First-principles data

According to r²SCAN, the point defect Al_Sb⁰ (8-fold site) in tetragonal niobium aluminum antimonide Nb2AlSb3 in P-4m2 (simulation box of 24 atoms) has a D(E) averaged from about 0.4 eV below to about 0.4 eV above EF of 0.333 states/eV per atom. According to optPBE-vdW, PdAu7 in Fm-3m has a D(E) averaged from about 0.4 eV below to about 0.4 eV above EF of 0.293 states/eV per atom. According to r2SCAN+SOC, the (100) monoclinic niobium sulfide Nb2S surface in C2/m (13.6 Å slab) has an E_vac − EF of 3.96 eV. At the GGA-PBEsol level, the point defect Al_Ga⁰ (site 5 of 6) in triclinic indium gallium aluminum phosphide InGa6AlP8 in P1 (simulation box of 32 atoms) shows a calculated largest energy gap near the Fermi level of 0.553 eV and a calculated ε(lowest unoccupied) − ε(highest occupied) of 0.553 eV. According to HSE, the point defect Al_Ga in monoclinic zirconium gallium carbide Zr5Ga2C3 in C2/m (1 of 6 replaced) has a D(E) averaged from about 0.4 eV below to about 0.4 eV above EF of 0.244 states/eV per atom. According to r²SCAN, La6AsP2Te3 in P-1 has a D(E) averaged from about 0.4 eV below to about 0.4 eV above EF of 0.410 states/eV per atom. At the optB88-vdW level, the point defect Hf_Nb⁰ in trigonal NbHf3C2Si2 in P3m1 (simulation box of 32 atoms) shows a D(E) averaged from about 0.4 eV below to about 0.4 eV above EF of 0.393 states/eV per atom. According to r²SCAN, the (010) surface of PdGaF6 in P-1 (11.2 Å film) has an average nearest-neighbor distance ⟨dNN⟩ of 1.883 Å, a height difference between the highest and lowest nuclei in the film of 10.75 Å and a minimum interatomic distance of 1.750 Å. According to GGA-PBEsol, orthorhombic Cr3Co5 intermetallic in Cmmm has a total magnetic moment per atom of 0.04 μ_B/atom. Experimentally, bulk CdSe (P63mc) has a band gap of 1.7 eV (bulk). According to HSEsol, the (001) surface of CdSe in P42/mnm (4.3 Å film) has a calculated bandgap of 3.18 eV. According to OFR2, vanadium replacing Mo in hexagonal MoNi5 intermetallic in P-62m (1 of 6 replaced) (remark: doubtful: it includes the strain energy of another functional's geometry) has a substitution energy E_sub of -0.59 eV. At the r²SCAN level, the point defect V_In⁰ (8-fold site) in trigonal Mg7In2Ga intermetallic in P3m1 (simulation box of 40 atoms) shows a D(E) averaged from about 0.4 eV below to about 0.4 eV above EF of 0.283 states/eV per atom.